At the HISS+SOC level, a (100)-oriented surface of cadmium zinc telluride CdZn₄Te₅ (I4̄) (film thickness 14.6 Å) shows an ionisation energy of 5.92 eV.

At the PET-OMat-S (machine-learned potential) level, RbTl₂ClBr₂ (Cm) shows a ΔHf of -1.35 eV per atom.

According to DFT (LDA), a freestanding sheet of magnesium nickel bromide Mg₂NiBr₆ (C2/m) (2-layer stack) has a max. atomic spin moment ms of 1.334 μ_B.

At the DFT (r2SCAN) level, a (110)-oriented surface of intermetallic CoPtNi₂ (P4mm) (film thickness 5.5 Å) shows a net magnetic moment μ of 1.01 μB/atom.

According to EV93, InGaAl₈As₈Sb₂ (C2) (remark: doubtful) has a directionally averaged hole effective mass (harmonic mean) of 0.394 m0.

According to r2SCAN+D3(BJ), a freestanding sheet of 1T-hafnium diselenide (P3̄m1) (number of layers: 1) has a CBM depth below vacuum of 4.91 eV.

At the hybrid DFT (HSE06) level, tantalum at the aluminum position in intermetallic Pt₃Al (I4/mcm) (1 out of 8) shows a near-Fermi-level density of states (DOS, window half-width ≈ 0.4 eV) of 0.406 states/eV per atom.

At the r2SCAN+rVV10 level, nickel at the platinum position in intermetallic SrPt₂Cd₄ (P4₂/mnm) (1 out of 8) (remark: doubtful: it includes the strain energy of another functional's geometry) shows an energy of substitution of 1.48 eV.

According to hybrid DFT (HSE06), the chromium tin silicide Cr₁₂Sn₃Si (Fm3̄) has a calculated band gap of 0.00 eV.

At the vdW-DF3-opt2 level, a (112̄0)-oriented surface of zirconium tantalum aluminum carbide ZrTa₃Al₂C₂ (P3m1) (film thickness 7.8 Å) shows a calculated band gap of 0.00 eV.

At the DFT (r2SCAN) level, the magnesium cadmium telluride MgCdTe₂ (Pmm2) shows an a of 4.610 Å, a b of 4.610 Å and a c-axis length of 19.46 Å.

According to DFT (r2SCAN), a neutral Ge vacancy (site 1 of 7) in SnGe7Se3Te5 (Pm) (32-atom cell) has a mean outward relaxation of the nearest neighbours around the defect of 0.084 Å and a largest atomic shift in the host crystal of 0.391 Å.

According to HSE06+D3(BJ), Sb substituting for Te in Mo3S3Se2Te (P3m1) (1 in 4) (remark: doubtful: it includes the strain energy of another functional's geometry) has an energy of substitution of 1.01 eV.

At the hybrid DFT (HSE06) level, the tantalum tungsten nitride TaW₄N₅ (Cm) shows a near-Fermi-level density of states (DOS, window half-width ≈ 0.4 eV) of 0.379 states/eV per atom.

According to r2SCAN+rVV10, a neutral Co vacancy in CoPt2Ni (Pmm2) (32-atom cell) has a near-Fermi-level density of states (DOS, window half-width ≈ 0.4 eV) of 0.914 states/eV per atom, a spin polarisation in the vicinity of the Fermi level of -59.86 %, a cell spin magnetic moment of 27.26 μ_B and a max. atomic spin moment ms of 2.220 μ_B.

According to HISS+SOC, a neutral zirconium-on-hafnium antisite defect in HfZrGe₂O₈ (Pm) (calculated in a cell of 48 atoms) has a calculated largest gap near EF of 4.919 eV and a calculated occupied-unoccupied gap of 4.919 eV.

According to rev-vdW-DF2, Au substituting for Pt (next to 8 Ag and 4 Pt) in Pt5Ag6 (Cm) (1 in 15) has a near-Fermi-level density of states (DOS, window half-width ≈ 0.4 eV) of 0.536 states/eV per atom.

At the DFT (r2SCAN) level, intermetallic Hf₃Ti₅Zn₂ (Amm2) shows a ΔHf of -0.06 eV per atom.

According to HSE12, a neutral aluminum-on-lanthanum antisite defect in lanthanum aluminum oxide La₆Al₂O (Fm3̄m) (calculated in a cell of 36 atoms) has a near-Fermi-level density of states (DOS, window half-width ≈ 0.4 eV) of 0.622 states/eV per atom.

At the DFT-PBEsol level, a neutral indium vacancy defect in intermetallic AuCu₂In (I4̄m2) (pure-element reservoirs, 36-atom supercell) shows a formation energy E_f of 1.29 eV.

According to optB86b-vdW, As substituting for O in IrO2 (P42/mnm) (1 in 16) has a near-Fermi-level density of states (DOS, window half-width ≈ 0.4 eV) of 0.473 states/eV per atom.

According to DFT (r2SCAN), the (010) surface of Y6Rh5Cu (Cmmm) (21.5 Å film) has a workfunction of 3.44 eV.

According to PET-OMat-S (machine-learned potential), a neutral Fe-on-Pd antisite in Fe2PtPdNi4 (P4/mmm) (32-atom cell, from the pure elements) has a formation energy E_f of 0.16 eV.

According to PET-OMAD-S (machine-learned potential), intermetallic Ca₂PdAu (Fm3̄m) has an average volume per atom of 21.8 A^3/atom.